Formula & Symmetry & System & Functional & Remark & Result \\
\hline
Ta2AlC MAX phase & P63/mmc & -2.4% biaxial strain in the (10-10) plane & PET-OMAD-S (machine-learned potential) & - & energy relative to the unstrained cell 20.43 meV/atom; mean in-plane stress, positive in tension -9.849 GPa \\
CsK2InCl6 & R3, No. 146 & +1% biaxial strain in the (0001) plane & r2SCAN & - & energy relative to the unstrained cell 0.500 meV/atom; mean in-plane stress, positive in tension 0.230 GPa \\
tetragonal zircon bismuth orthovanadate & - & +1.6% biaxial strain in the (001) plane & LDA & - & energy relative to the unstrained cell 4.238 meV/atom; mean in-plane stress, positive in tension 2.902 GPa \\
SnSi2 & P3m1, No. 156 & +1.2% biaxial strain in the (0001) plane & SevenNet-0 (machine-learned potential) & - & energy relative to the unstrained cell 2.282 meV/atom; mean in-plane stress, positive in tension 1.208 GPa \\
HgZnSeS & Cc, No. 9 & +1.2% uniaxial strain along [010] & MACE-MPA-0 (machine-learned potential) & - & energy relative to the unstrained cell 0.577 meV/atom; uniaxial stress, positive in tension 0.616 GPa \\
PbCdSn2Se4 & P2/m, No. 10 & +1.6% biaxial strain in the (001) plane & LDA & - & energy relative to the unstrained cell 3.199 meV/atom; mean in-plane stress, positive in tension 1.245 GPa \\
AgCuTl2S4 & I-42m, No. 121 & +3.6% biaxial strain in the (001) plane & HSE06 & - & energy relative to the unstrained cell 10.63 meV/atom; mean in-plane stress, positive in tension 1.818 GPa \\
Ba3Sb2O8 & R-3m, No. 166 & -1.2% biaxial strain in the (0001) plane & LDA & - & energy relative to the unstrained cell 1.947 meV/atom; mean in-plane stress, positive in tension -1.422 GPa \\
double perovskite strontium aluminum niobate & - & +2% biaxial strain in the (111) plane & PBEsol & - & energy relative to the unstrained cell 10.32 meV/atom; mean in-plane stress, positive in tension 7.157 GPa \\
fluorite-type strontium dichloride & Fm-3m, No. 225 & -4.5% biaxial strain in the (001) plane, other dimensions held & PET-MAD-S 1.6+D3(BJ) (machine-learned potential) & - & energy relative to the unstrained cell 39.79 meV/atom; mean in-plane stress, positive in tension -5.627 GPa \\
ceria (CeO2) & Fm-3m & +1.5% uniaxial strain along [001], other dimensions held & SOGGA & - & energy relative to the unstrained cell 2.875 meV/atom; uniaxial stress, positive in tension 5.278 GPa \\
Mg2Zn3S4Te & R3m, No. 160 & -1.5% biaxial strain in the (0001) plane & LDA & - & energy relative to the unstrained cell 3.823 meV/atom; mean in-plane stress, positive in tension -1.908 GPa \\
WN2 (tungsten dinitride) & Fd-3m, No. 227 & +2.4% biaxial strain in the (001) plane & MS1 & - & energy relative to the unstrained cell 9.274 meV/atom; mean in-plane stress, positive in tension 2.495 GPa \\
zircon lutetium vanadate & - & +1.2% uniaxial strain along [001] & PET-MAD-S 1.6 (machine-learned potential) & - & energy relative to the unstrained cell 1.436 meV/atom; uniaxial stress, positive in tension 2.954 GPa \\
TaNi & P4/nmm, No. 129 & +1.5% biaxial strain in the (001) plane, other dimensions held & EAM (force field) & - & energy relative to the unstrained cell 4.937 meV/atom; mean in-plane stress, positive in tension 3.574 GPa \\
Na2LiRhCl6 & R3, No. 146 & -0.8% uniaxial strain along [0001] & MACE-MPA-0 (machine-learned potential) & - & energy relative to the unstrained cell 0.140 meV/atom; uniaxial stress, positive in tension -0.224 GPa \\
GeSi3 & P2/m, No. 10 & -1% biaxial strain in the (010) plane & r²SCAN+rVV10 & - & energy relative to the unstrained cell 2.825 meV/atom; mean in-plane stress, positive in tension -2.216 GPa \\
Pt2Cu5Ni & I4/mmm, No. 139 & -1% biaxial strain in the (100) plane & r²SCAN+SOC & - & energy relative to the unstrained cell 2.465 meV/atom; mean in-plane stress, positive in tension -3.124 GPa \\
MgZnO2 & R3m, No. 160 & -3% uniaxial strain along [11-20] & PBEsol & - & energy relative to the unstrained cell 4.367 meV/atom; uniaxial stress, positive in tension -3.887 GPa \\
IO2F (iodine dioxide fluoride) & Cc, No. 9 & +1% biaxial strain in the (010) plane & r²SCAN+D3(BJ) & doubtful: it relaxed to a cell whose proportions differ from the given one's by over 8% & energy relative to the unstrained cell 0.386 meV/atom; mean in-plane stress, positive in tension 0.385 GPa \\
bulk Janus 3R-MoSSe & - & -1.5% biaxial strain in the (0001) plane & GFN1-xTB (tight binding) & doubtful: it relaxed to a cell whose proportions differ from the given one's by over 8% & energy relative to the unstrained cell 4.592 meV/atom; mean in-plane stress, positive in tension -2.645 GPa \\
Bi2S2Se & R-3m & +1.6% uniaxial strain along [1-100] & rev-vdW-DF2 & - & energy relative to the unstrained cell 1.346 meV/atom; uniaxial stress, positive in tension 0.993 GPa \\
Al2PAs & P-4m2, No. 115 & -1% biaxial strain in the (110) plane & PET-MAD-S 1.6+D3(BJ) (machine-learned potential) & - & energy relative to the unstrained cell 1.533 meV/atom; mean in-plane stress, positive in tension -1.180 GPa \\
Mg3ZnO4 & R-3m & +1.6% uniaxial strain along [1-100] & PET-MAD-S 1.6+D3(BJ) (machine-learned potential) & - & energy relative to the unstrained cell 2.287 meV/atom; uniaxial stress, positive in tension 4.749 GPa \\
AgBiOSe & P4/nmm, No. 129 & +3% biaxial strain in the (110) plane & LDA & - & energy relative to the unstrained cell 15.04 meV/atom; mean in-plane stress, positive in tension 4.165 GPa \\
InAl6N7 & R3m, No. 160 & +1% uniaxial strain along [0001], other dimensions held & r²SCAN+D3(BJ) & - & energy relative to the unstrained cell 1.539 meV/atom; uniaxial stress, positive in tension 4.456 GPa \\
Sr5MgO6 & C2/m & +1% biaxial strain in the (100) plane & LDA & - & energy relative to the unstrained cell 1.985 meV/atom; mean in-plane stress, positive in tension 2.054 GPa \\
ZrTiTe4 & P2/m, No. 10 & -3% uniaxial strain along [001], other dimensions held & r²SCAN+D3(BJ) & - & energy relative to the unstrained cell 7.319 meV/atom; uniaxial stress, positive in tension -2.772 GPa \\
wolframite-type indium orthovanadate & P2/c, No. 13 & -1.5% biaxial strain in the (001) plane & r²SCAN+rVV10 & - & energy relative to the unstrained cell 4.631 meV/atom; mean in-plane stress, positive in tension -4.617 GPa \\
hexagonal-diamond Ge & P63/mmc & -3% uniaxial strain along [1-100] & GFN1-xTB (tight binding) & - & energy relative to the unstrained cell 6.433 meV/atom; uniaxial stress, positive in tension -2.742 GPa \\
wurtzite BP & P63mc & +1% biaxial strain in the (10-10) plane & PET-OMAD-S+D3(BJ) (machine-learned potential) & - & energy relative to the unstrained cell 3.005 meV/atom; mean in-plane stress, positive in tension 4.129 GPa \\
3R-copper indium oxide & - & +0.75% uniaxial strain along [11-20] & MACE-MPA-0 (machine-learned potential) & - & energy relative to the unstrained cell 0.267 meV/atom; uniaxial stress, positive in tension 0.795 GPa \\